Simulation summary

Q: What does r²SCAN give for an In atom (with a share of the trapped electrons; neighbours O at 2.21, 2.21, 2.24 and 2.29 Å; nearest metal In at 3.14 Å; 1.76 Å from the defect) at an O vacancy (charge 0; the missing O was bonded to 3 In; nearest metals In at 1.8 Å, In at 1.9 Å, In at 2.3 Å, Ga at 3.2 Å and Zn at 3.6 Å) in InGaZnO4 (amorphous, low density, 4.75 g/cm³) (remark: such values missed their lab check, which had only other elements; a learned potential made the glass)?
A: The quadrupole coupling constant C_Q of ¹¹⁵In is -112 MHz and the EFG asymmetry parameter η is 0.38.